First-principles data

1. α-cristobalite SiO₂(101) slab bearing 4.9 single silanols (≡Si-OH) per square nanometer of surface, band of the O-H stretch of weakly hydrogen-bonded OH bonded to Si (the higher in wavenumber of 2 such; 2 modes per cell) at the reacting site before the step Hf-O-H* + ZrCl4 → Hf-O-ZrCl3* + HCl (earlier: HfCl4 binds at O-H and loses Cl as HCl, then H2O replaces the grafted group's Cl with OH, releasing HCl (three times)), A_cell = 1.6 nm²: rev-vdW-DF2 (remark: such values missed their lab check in r2SCAN+rVV10) intensity-weighted centroid of the harmonic frequencies 3623 1/cm